Si dangling bond (backed by three C) with B in place of the Si near the interface of SiO2 on the polar faces of 4H-SiC (model 3), in the 4H-SiC, 0.7 Å away from interface 1 with SiO2, Si face (0001) / HISS (remark: one site in one model; one charge is only metastable; the same calculation in HSE06 missed its lab check) / transition level above valence band of 4H-SiC (-1/-2) 4.25 eV